Crystal	Space group	Theory	Result
Pd₂CuSn	Pmma, No. 51	DFT-r2SCAN	elastic stiffness C11 170 GPa; elastic stiffness C12 153 GPa; elastic stiffness C13 138 GPa; elastic stiffness C22 181 GPa; elastic stiffness C23 130 GPa; elastic stiffness C33 190 GPa
CaSc₂Au₃	P4/mmm, No. 123	DFT-r2SCAN	elastic stiffness C11 119 GPa; elastic stiffness C12 75.7 GPa; elastic stiffness C13 66.9 GPa; elastic stiffness C33 143 GPa; elastic stiffness C44 32.8 GPa; elastic stiffness C66 44.8 GPa
Zr₄GeTe₄	C2/m, No. 12	r2SCAN+rVV10	elastic stiffness C11 98.9 GPa; elastic stiffness C12 45.1 GPa; elastic stiffness C13 29.0 GPa; elastic stiffness C22 109 GPa; elastic stiffness C23 15.5 GPa; elastic stiffness C33 131 GPa
Ba₂TmCu₃O₇ (thulium barium copper oxide)	Pmmm, No. 47	DFT-r2SCAN	elastic stiffness C11 247 GPa; elastic stiffness C12 131 GPa; elastic stiffness C13 68.3 GPa; elastic stiffness C22 278 GPa; elastic stiffness C23 65.2 GPa; elastic stiffness C33 158 GPa